Within RPBE//rev-vdW-DF2, dissociation of adsorbed O$_{2}$ into 2 adsorbed O atoms on Rh(111) at a Cl precoverage of 6.0 nm⁻² (simulation cell of 1.01 nm² in the surface plane) (remark: any barrier to entering the layer is left out) is found to have an energy of the transition state relative to the gas-phase reactant of -0.12 eV.
wurtzite Al$_{0.67}$Sc$_{0.33}$N with substitutional Ca on 6.25% of cations, charge-compensated by N vacancies on 2.08% of the N sublattice (zero stress, one Al$_{29}$Sc$_{16}$Ca$_{3}$N$_{47}$ special quasirandom structure (SQS)) was studied in DFT (LDA) (remark: not checked against measurements), where its lattice constant a equals 3.298 Å and its lattice constant c equals 4.890 Å.
The W$_{In}$ defect in IGZO (P2/m) (cation-ordered structure, In site coordinated by 6 O, average distance 2.19 Å, total magnetic moment 0 μB for q = +3 and 1 μB for q = +2) was studied in DD-r2SCAN (remark: such values missed their lab check), where its emission width at 0 K (hole capture at charge +2) equals 0.37 eV.
TiSi$_{2}$O$_{6}$ (amorphous) (for a set of 5 structural models, each with 108 atoms) was studied in r2SCAN+rVV10 (remark: a learned potential made the glass), where its density equals 2.49 g/cm³.